First-principles data

GaSbSeTe2 (Imm2), uniaxially strained by +1% along [001]; GGA-PBEsol; total energy per atom referenced to zero strain 0.431 meV per atom; uniaxial stress (+ tensile, − compressive) 0.613 GPa
cubic CsPbCl3 (Pm-3m), +1.6% biaxial strain in the (001) plane; SevenNet-0 (machine-learned potential); total energy per atom referenced to zero strain 3.212 meV per atom; average in-plane normal stress (+ tensile, − compressive) 0.817 GPa